Computed values

Ga2Al2PSb3 (space group Pmm2) was studied in r²SCAN, where its ρ_calc equals 4.577 g cm⁻³, its average nearest-neighbour interatomic distance equals 2.519 angstrom, its lattice parameter along the a axis equals 4.233 angstrom, its b lattice parameter equals 8.473 angstrom, its lattice parameter c equals 5.965 angstrom and its ⟨dNN⟩ (Sb site, 4-fold coordination) equals 2.647 angstrom.
Within r²SCAN, Cd3SSe2 (space group C2/m) is found to have a ρ_calc of 6.596 g cm⁻³, an average nearest-neighbour interatomic distance of 2.733 angstrom, a lattice parameter along the a axis of 20.64 angstrom, a b lattice parameter of 3.969 angstrom, a lattice parameter c of 6.871 angstrom and a lattice angle β of the conventional cell of 109.4 degrees.
Within r²SCAN+rVV10, Sn3Ge3Se2Te4 (space group Cm) is found to have a ρ_calc of 6.097 g cm⁻³.
Within PBEsol, gallium(III) arsenate (GaAsO4) (space group I-4) is found to have a ρ_calc of 3.530 g cm⁻³, an average nearest-neighbour interatomic distance of 1.729 angstrom, a lattice parameter along the a axis of 5.109 angstrom and a lattice parameter c of 7.519 angstrom. When GaAsO4 (hexagonal, P3121) is measured, the density is 4.2 g/cm³.
Sc4AlN5 (space group I4/m) was studied in HSE06, where its ρ_calc equals 4.275 g cm⁻³, its average nearest-neighbour interatomic distance equals 2.157 angstrom, its lattice parameter along the a axis equals 6.960 angstrom, its lattice parameter c equals 4.440 angstrom and its ⟨dNN⟩ (Al site, 6-fold coordination) equals 2.159 angstrom.
Within r²SCAN, CdO (space group Pm-3m) is found to have a ρ_calc of 8.745 g cm⁻³, an average nearest-neighbour interatomic distance of 2.511 angstrom, a lattice parameter along the a axis of 2.900 angstrom and a shortest Cd nearest-neighbor distance of 2.511 angstrom. Experimentally, CdO (cubic, Fm-3m) has a density of 8150 kg/m³ (298 K).
Within r²SCAN, Sc2O2ClI (space group P4mm) is found to have a ρ_calc of 4.087 g cm⁻³, an average nearest-neighbour interatomic distance of 2.425 angstrom, a lattice parameter along the a axis of 3.654 angstrom, a lattice parameter c of 8.651 angstrom and a ⟨dNN⟩ (Sc site, 4-fold coordination) of 2.091 angstrom.
Y2CuGe (space group Amm2) was studied in r²SCAN, where its ρ_calc equals 5.773 g cm⁻³, its average nearest-neighbour interatomic distance equals 2.792 angstrom, its lattice parameter along the a axis equals 4.131 angstrom, its b lattice parameter equals 4.072 angstrom, its lattice parameter c equals 10.74 angstrom and its ⟨dNN⟩ (Cu site, 9-fold coordination) equals 2.926 angstrom.
Within r²SCAN, VPdGa2 (space group P4/mmm) is found to have a ρ_calc of 8.714 g cm⁻³, an average nearest-neighbour interatomic distance of 2.683 angstrom, a lattice parameter along the a axis of 2.771 angstrom, a lattice parameter c of 7.364 angstrom and a ⟨dNN⟩ (Pd site, 12-fold coordination) of 2.708 angstrom.
ZnGa4P4S (space group R3m) was studied in r²SCAN, where its ρ_calc equals 4.120 g cm⁻³, its average nearest-neighbour interatomic distance equals 2.337 angstrom, its lattice parameter along the a axis equals 3.848 angstrom, its lattice parameter c equals 47.18 angstrom and its ⟨dNN⟩ (Zn site, 4-fold coordination) equals 2.370 angstrom.
Cd3HgSe4 (space group Pm-3m) was studied in r²SCAN, where its ρ_calc equals 7.654 g cm⁻³, its average nearest-neighbour interatomic distance equals 2.850 angstrom, its lattice parameter along the a axis equals 5.700 angstrom, its mean Cd–neighbor distance (6 nearest neighbors) equals 2.850 angstrom and its mean Hg–neighbor distance (6 nearest neighbors) equals 2.850 angstrom.
LiTiRhGe (space group F-43m) was studied in r²SCAN, where its ρ_calc equals 7.019 g cm⁻³, its average nearest-neighbour interatomic distance equals 2.606 angstrom, its lattice parameter along the a axis equals 6.018 angstrom and its ⟨dNN⟩ (Ti site, 8-fold coordination) equals 2.606 angstrom.
Within r²SCAN, nickel arsenide sulfide (NiAsS) (space group Pmn21) is found to have a ρ_calc of 5.852 g cm⁻³, an average nearest-neighbour interatomic distance of 2.302 angstrom, a lattice parameter along the a axis of 3.557 angstrom, a b lattice parameter of 4.687 angstrom, a lattice parameter c of 5.641 angstrom and a ⟨dNN⟩ (S site, 4-fold coordination) of 2.336 angstrom. In experiments on NiAsS (gersdorffite, P213), the density is 5.9 g/cm³ (average for mineral).
Within r²SCAN, TiCoAl2 (space group P4/mmm) is found to have a ρ_calc of 4.905 g cm⁻³, an average nearest-neighbour interatomic distance of 2.539 angstrom, a lattice parameter along the a axis of 2.811 angstrom, a lattice parameter c of 6.889 angstrom and a ⟨dNN⟩ (Co site, 8-fold coordination) of 2.449 angstrom.
Within r²SCAN, HfZrSnC (space group P-3m1) is found to have a ρ_calc of 9.397 g cm⁻³, an average nearest-neighbour interatomic distance of 2.489 angstrom, a lattice parameter along the a axis of 3.358 angstrom, a lattice parameter c of 14.49 angstrom and a ⟨dNN⟩ (Hf site, 3-fold coordination) of 2.289 angstrom.
ZrNbRuN3 (space group P6322) was studied in r²SCAN, where its ρ_calc equals 8.221 g cm⁻³, its average nearest-neighbour interatomic distance equals 2.229 angstrom, its lattice parameter along the a axis equals 5.175 angstrom, its lattice parameter c equals 5.699 angstrom and its ⟨dNN⟩ (Ru site, 6-fold coordination) equals 2.272 angstrom.